DFT results

Cr₄OF₁₁ (space group P2) / r2SCAN+U / calculated non-polar reference's band gap: 0.45 eV